[transition-state theory on optB88-vdW//r²SCAN+rVV10] clean Cu(111), (cyclopentadienyl)trimethoxohafnium adsorbed on a full inhibitor layer of acetylacetone (enol) (bound by Hacac → C5H7O2* + ½ H2; 2.7 per nm²), less one molecule per cell,, surface cell area 1.48 nm² (remark: not checked against measurements; the inhibitors move aside, over an unknown barrier; with estimated vibrations): log10 k_des (k_des in s⁻¹) for desorption of the intact molecule at 150 °C = 11.6
[transition-state theory on ωB97M-V//r²SCAN+rVV10] α-cristobalite SiO2(101) with 4.9 Cl per nm², (cyclopentadienyl)tris(dimethylamido)hafnium adsorbed, 1.63 nm² cell (remark: not checked against measurements): log10 k_des (k_des in s⁻¹) for desorption of the intact molecule at 150 °C = 10.9, log10 k_des (k_des in s⁻¹) for desorption of the intact molecule at 250 °C = 12.4
[transition-state theory on optB88-vdW//r²SCAN+rVV10] clean Ru(0001), (cyclopentadienyl)tris(dimethylamido)hafnium adsorbed on a full inhibitor layer of 1-octanethiol (bound by OctSH → C8H17S* + ½ H2; 5.7 per nm²), surface cell area 1.57 nm² (remark: not checked against measurements; with estimated vibrations): log10 k_des (k_des in s⁻¹) for desorption of the intact molecule at 150 °C = 11.9
[transition-state theory on rev-vdW-DF2//r²SCAN+rVV10] TiN(111) slab with NH groups filling all the positions that would continue the N sublattice, tricarbonyl(2,3-dimethylbutadiene)ruthenium adsorbed, surface cell area 0.93 nm² (remark: not checked against measurements): log10 k_des (k_des in s⁻¹) for desorption of the intact molecule at 150 °C = 12.8
[transition-state theory on rev-vdW-DF2//r²SCAN+rVV10] OH- and NH-terminated β-Si3N4(0001) (6.0 OH/nm², 6.0 NH/nm²), (benzene)(1,3-cyclohexadiene)ruthenium adsorbed, surface cell area 1.50 nm² (remark: not checked against measurements; the slab has a lower form): log10 k_des (k_des in s⁻¹) for desorption of the intact molecule at 150 °C = 12.1
[transition-state theory on optB88-vdW//r²SCAN+rVV10] non-crystalline HfO2 with 6.7 surface OH groups per square nanometer, trichloro(cyclopentadienyl)hafnium adsorbed on a full inhibitor layer of aniline (bound by aniline + OH* → C6H6N* + H2O; 4.2 per nm²), surface cell area 1.19 nm² (remark: not checked against measurements; one patch of a glass that a learned potential made; with estimated vibrations): log10 k_des (k_des in s⁻¹) for desorption of the intact molecule at 150 °C = 10.1, log10 k_des (k_des in s⁻¹) for desorption of the intact molecule at 250 °C = 11.6, log10 k_des (k_des in s⁻¹) for desorption of the intact molecule at 350 °C = 12.6
[transition-state theory on optB88-vdW//r²SCAN+rVV10] clean W(110), tetrakis(dimethylamido)hafnium adsorbed on a full inhibitor layer of (tert-butyl)(dimethylamino)dimethylsilane (bound by SiMe2(tBu)(NMe2) → SiC8H20N* + ½ H2; 2.0 per nm²), less one molecule per cell,, surface cell area 1.48 nm² (remark: not checked against measurements; with estimated vibrations): log10 k_des (k_des in s⁻¹) for desorption of the intact molecule at 150 °C = 11.1
[transition-state theory on rev-vdW-DF2//r²SCAN+rVV10] 0.50 ML O/Mo(110) in the (2×1) phase (3-fold hollow sites), tricarbonyl(trimethylenemethane)ruthenium adsorbed on a full inhibitor layer of (dimethylamino)trimethylsilane (bound by SiMe3(NMe2) → SiC3H9* + C2H6N*; 1.1 per nm²), surface cell area 1.82 nm² (remark: not checked against measurements; with estimated vibrations): log10 k_des (k_des in s⁻¹) for desorption of the intact molecule at 150 °C = 12.3
[transition-state theory on r²SCAN+rVV10] (NH2 + H)/Si(100)-(2×1) (1 NH2 and 1 H per dimer, all NH2 on the same side of the row), tricarbonyl(trimethylenemethane)ruthenium adsorbed, surface cell area 1.18 nm² (remark: not checked against measurements): log10 k_des (k_des in s⁻¹) for desorption of the intact molecule at 150 °C = 12.4
[transition-state theory on ωB97M-V//r²SCAN+rVV10] amorphous Al2O3 with 7.2 OH per nm², H2 adsorbed on a full inhibitor layer of butyltrihydroxysilane (bound by Si(nBu)(OH)3 + OH* → SiC4H11O3* + H2O; 3.6 per nm²), 1.11 nm² cell (remark: r2SCAN+rVV10 missed its lab check on layers' densities and losses; one patch of a glass that a learned potential made; the slab has a lower form): log10 k_des (k_des in s⁻¹) for desorption of the intact molecule at 150 °C = 12.7, log10 k_des (k_des in s⁻¹) for desorption of the intact molecule at 250 °C = 12.6, log10 k_des (k_des in s⁻¹) for desorption of the intact molecule at 350 °C = 12.5, log10 k_des (k_des in s⁻¹) for desorption of the intact molecule at 450 °C = 12.4